First-principles data

According to r2SCAN shifted to the HSE06 gap, KLiMgS2 (C2/m, #12) has a direct absorption edge (α = 1 μm⁻¹) of 4.12 eV, a calculated absorption edge offset above Eg of 0.07 eV, a direct absorption edge (α = 10 μm⁻¹) of 5.04 eV, a direct optical absorption coefficient α at λ = 589 nm of 0.00 per μm and an ideal solar conversion efficiency of a 0.5 micron thick PV cell without phonon-assisted absorption of 0.0 %.
At the r2SCAN shifted to the HSE06 gap level, Tl3DyAs2O6 (P-3m1, #164) (remark: 4f levels left out) shows a direct absorption edge (α = 1 μm⁻¹) of 3.59 eV, a calculated absorption edge offset above Eg of 0.10 eV, a direct absorption edge (α = 10 μm⁻¹) of 3.99 eV, a direct optical absorption coefficient α at λ = 589 nm of 0.00 per μm and an ideal solar conversion efficiency of a 0.5 micron thick PV cell without phonon-assisted absorption of 0.9 %.
At the r2SCAN+U shifted to the HSE06 gap level, Ba2CuMgMn2F14 (P-1) shows a direct absorption edge (α = 1 μm⁻¹) of 3.71 eV, a calculated absorption edge offset above Eg of 0.02 eV, a direct absorption edge (α = 10 μm⁻¹) of 6.67 eV, a direct optical absorption coefficient α at λ = 589 nm of 0.00 per μm and an ideal solar conversion efficiency of a 0.5 micron thick PV cell without phonon-assisted absorption of 0.5 %.
At the r2SCAN shifted to the HSE06 gap level, Sr4Zr3O10 (I4/mmm) shows a direct absorption edge (α = 1 μm⁻¹) of 5.47 eV, a calculated absorption edge offset above Eg of 0.70 eV, a direct absorption edge (α = 10 μm⁻¹) of 5.84 eV, a direct optical absorption coefficient α at λ = 589 nm of 0.00 per μm and an ideal solar conversion efficiency of a 0.5 micron thick PV cell without phonon-assisted absorption of 0.0 %.
According to r2SCAN shifted to the HSE06 gap, BaSeF6 (R-3m, #166) has a direct absorption edge (α = 1 μm⁻¹) of 5.56 eV, a calculated absorption edge offset above Eg of 0.11 eV, a direct absorption edge (α = 10 μm⁻¹) of 5.57 eV, a direct optical absorption coefficient α at λ = 589 nm of 0.00 per μm and an ideal solar conversion efficiency of a 0.5 micron thick PV cell without phonon-assisted absorption of 0.0 %.
At the r2SCAN shifted to the HSE06 gap level, Lu2TiO5 (C2/c, #15) shows a direct absorption edge (α = 1 μm⁻¹) of 4.89 eV, a calculated absorption edge offset above Eg of 0.22 eV, a direct absorption edge (α = 10 μm⁻¹) of 5.03 eV, a direct optical absorption coefficient α at λ = 589 nm of 0.00 per μm and an ideal solar conversion efficiency of a 0.5 micron thick PV cell without phonon-assisted absorption of 0.0 %.
According to r2SCAN+rVV10 shifted to the HSE06 gap, SrCaS2 (P63/mmc) has a direct absorption edge (α = 1 μm⁻¹) of 3.89 eV, a calculated absorption edge offset above Eg of 0.70 eV, a direct absorption edge (α = 10 μm⁻¹) of 4.11 eV, a direct optical absorption coefficient α at λ = 589 nm of 0.00 per μm and an ideal solar conversion efficiency of a 0.5 micron thick PV cell without phonon-assisted absorption of 0.1 %.
According to r2SCAN+rVV10 shifted to the HSE06 gap, C16H18Cl2N2Pd (P-1) has a direct absorption edge (α = 1 μm⁻¹) of 3.48 eV, a calculated absorption edge offset above Eg of 0.10 eV, a direct absorption edge (α = 10 μm⁻¹) of 3.54 eV, a direct optical absorption coefficient α at λ = 589 nm of 0.00 per μm and an ideal solar conversion efficiency of a 0.5 micron thick PV cell without phonon-assisted absorption of 1.4 %.
According to r2SCAN+U shifted to the HSE06 gap, Yb2Co(SO4)2(TeO3)2 (P-1, #2) has a direct absorption edge (α = 1 μm⁻¹) of 3.67 eV, a calculated absorption edge offset above Eg of 0.40 eV, a direct absorption edge (α = 10 μm⁻¹) of 3.69 eV, a direct optical absorption coefficient α at λ = 589 nm of 0.00 per μm and an ideal solar conversion efficiency of a 0.5 micron thick PV cell without phonon-assisted absorption of 0.6 %.
According to r2SCAN+rVV10 shifted to the HSE06 gap, C8H6O5Pb (P21/c, #14) has a direct absorption edge (α = 1 μm⁻¹) of 4.18 eV, a calculated absorption edge offset above Eg of 0.02 eV, a direct absorption edge (α = 10 μm⁻¹) of 4.24 eV, a direct optical absorption coefficient α at λ = 589 nm of 0.00 per μm and an ideal solar conversion efficiency of a 0.5 micron thick PV cell without phonon-assisted absorption of 0.0 %.
According to r2SCAN shifted to the HSE06 gap, HgZn(SCN)4 (I-4) has a direct absorption edge (α = 1 μm⁻¹) of 3.94 eV, a calculated absorption edge offset above Eg of 0.30 eV, a direct absorption edge (α = 10 μm⁻¹) of 3.98 eV, a direct optical absorption coefficient α at λ = 589 nm of 0.00 per μm and an ideal solar conversion efficiency of a 0.5 micron thick PV cell without phonon-assisted absorption of 0.0 %.
According to r2SCAN+U+rVV10 shifted to the HSE06 gap, Tl2CuMnBr5 (Cmc21, #36) has a direct absorption edge (α = 1 μm⁻¹) of 3.68 eV, a calculated absorption edge offset above Eg of 0.78 eV, a direct absorption edge (α = 10 μm⁻¹) of 4.37 eV, a direct optical absorption coefficient α at λ = 589 nm of 0.00 per μm and an ideal solar conversion efficiency of a 0.5 micron thick PV cell without phonon-assisted absorption of 0.6 %.
According to r2SCAN shifted to the HSE06 gap, Ba3In2O5F2 (I4/mmm, #139) has a direct absorption edge (α = 1 μm⁻¹) of 4.30 eV, a calculated absorption edge offset above Eg of 1.08 eV, a direct absorption edge (α = 10 μm⁻¹) of 5.56 eV, a direct optical absorption coefficient α at λ = 589 nm of 0.00 per μm and an ideal solar conversion efficiency of a 0.5 micron thick PV cell without phonon-assisted absorption of 0.0 %.
According to r2SCAN shifted to the HSE06 gap, In(OH)3 (R-3, #148) has a direct absorption edge (α = 1 μm⁻¹) of 5.28 eV, a calculated absorption edge offset above Eg of 0.65 eV, a direct absorption edge (α = 10 μm⁻¹) of 5.80 eV, a direct optical absorption coefficient α at λ = 589 nm of 0.00 per μm and an ideal solar conversion efficiency of a 0.5 micron thick PV cell without phonon-assisted absorption of 0.0 %.
According to r2SCAN shifted to the HSE06 gap + spin-orbit coupling, Pb3MgBr8 (R-3m) has a direct absorption edge (α = 1 μm⁻¹) of 3.21 eV, a calculated absorption edge offset above Eg of 0.04 eV, a direct absorption edge (α = 10 μm⁻¹) of 3.57 eV, a direct optical absorption coefficient α at λ = 589 nm of 0.00 per μm and an ideal solar conversion efficiency of a 0.5 micron thick PV cell without phonon-assisted absorption of 2.7 %.
At the r2SCAN shifted to the HSE06 gap level, YTaO4 (P21/c, #14) shows a direct absorption edge (α = 1 μm⁻¹) of 5.55 eV, a calculated absorption edge offset above Eg of 0.14 eV, a direct absorption edge (α = 10 μm⁻¹) of 5.74 eV, a direct optical absorption coefficient α at λ = 589 nm of 0.00 per μm and an ideal solar conversion efficiency of a 0.5 micron thick PV cell without phonon-assisted absorption of 0.0 %.
At the r2SCAN shifted to the HSE06 gap level, LaMoN3 (C2/c) shows a direct absorption edge (α = 1 μm⁻¹) of 3.12 eV, a calculated absorption edge offset above Eg of 0.02 eV, a direct absorption edge (α = 10 μm⁻¹) of 3.25 eV, a direct optical absorption coefficient α at λ = 589 nm of 0.00 per μm and an ideal solar conversion efficiency of a 0.5 micron thick PV cell without phonon-assisted absorption of 3.3 %.
At the r2SCAN+U shifted to the HSE06 gap level, FeSe2O5 (C2/c) shows a direct absorption edge (α = 1 μm⁻¹) of 2.85 eV, a calculated absorption edge offset above Eg of 0.12 eV, a direct absorption edge (α = 10 μm⁻¹) of 4.33 eV, a direct optical absorption coefficient α at λ = 589 nm of 0.00 per μm and an ideal solar conversion efficiency of a 0.5 micron thick PV cell without phonon-assisted absorption of 4.6 %.
According to r2SCAN+rVV10 shifted to the HSE06 gap, RbHI (C2/m, #12) has a direct absorption edge (α = 1 μm⁻¹) of 5.29 eV, a calculated absorption edge offset above Eg of 0.03 eV, a direct absorption edge (α = 10 μm⁻¹) of 5.57 eV, a direct optical absorption coefficient α at λ = 589 nm of 0.00 per μm and an ideal solar conversion efficiency of a 0.5 micron thick PV cell without phonon-assisted absorption of 0.0 %.
At the r2SCAN+U+rVV10 shifted to the HSE06 gap level, Na2PbMnCl6 (R3, #146) shows a direct absorption edge (α = 1 μm⁻¹) of 4.95 eV, a calculated absorption edge offset above Eg of 0.15 eV, a direct absorption edge (α = 10 μm⁻¹) of 5.12 eV, a direct optical absorption coefficient α at λ = 589 nm of 0.00 per μm and an ideal solar conversion efficiency of a 0.5 micron thick PV cell without phonon-assisted absorption of 0.0 %.
According to r2SCAN shifted to the HSE06 gap, SrVAsO6 (P-31c, #163) has a direct absorption edge (α = 1 μm⁻¹) of 3.56 eV, a calculated absorption edge offset above Eg of 0.41 eV, a direct absorption edge (α = 10 μm⁻¹) of 3.76 eV, a direct optical absorption coefficient α at λ = 589 nm of 0.00 per μm and an ideal solar conversion efficiency of a 0.5 micron thick PV cell without phonon-assisted absorption of 1.2 %.
According to r2SCAN+rVV10 shifted to the HSE06 gap, RbNaPtCl6 (P312) has a direct absorption edge (α = 1 μm⁻¹) of 3.71 eV, a calculated absorption edge offset above Eg of 0.10 eV, a direct absorption edge (α = 10 μm⁻¹) of 4.14 eV, a direct optical absorption coefficient α at λ = 589 nm of 0.00 per μm and an ideal solar conversion efficiency of a 0.5 micron thick PV cell without phonon-assisted absorption of 0.5 %.
According to r2SCAN+U shifted to the HSE06 gap, rutile-type FeF2 has a direct absorption edge (α = 1 μm⁻¹) of 4.92 eV, a calculated absorption edge offset above Eg of 1.30 eV, a direct absorption edge (α = 10 μm⁻¹) of 6.09 eV, a direct optical absorption coefficient α at λ = 589 nm of 0.00 per μm and an ideal solar conversion efficiency of a 0.5 micron thick PV cell without phonon-assisted absorption of 0.0 %.
At the r2SCAN shifted to the HSE06 gap level, Li4P4O8N4H4·4H2O (P-1) shows a direct absorption edge (α = 1 μm⁻¹) of 8.02 eV, a calculated absorption edge offset above Eg of 1.70 eV, a direct absorption edge (α = 10 μm⁻¹) of 8.56 eV, a direct optical absorption coefficient α at λ = 589 nm of 0.00 per μm and an ideal solar conversion efficiency of a 0.5 micron thick PV cell without phonon-assisted absorption of 0.0 %.